First-principles data

Calculations on Pb3BaO4 (space group P-62c, hexagonal) with r2SCAN+rVV10 yield a density of 8.38 g/cm³, an energy above competing phases of -12 meV/atom and a cohesive energy of 4.55 eV/atom.
Calculations on the (11-20) GaCoMn surface (space group P3m1, trigonal) (slab: large) with RPBE yield an adsorption energy of H by RPBE of -0.50 eV, an adsorption energy of CH3 by RPBE of 0.73 eV and an adsorption energy of H less that of CH3 by RPBE of -1.23 eV.
Calculations on the (010) W3Ta4Ti surface (space group Pmmm, orthorhombic) with GGA-PBEsol yield a surface energy of 2.92 J/m2.
Calculations on M′-neodymium orthotantalate with HSE (remark: 4f moments left out) yield a net magnetic moment of 0.00 μB/atom.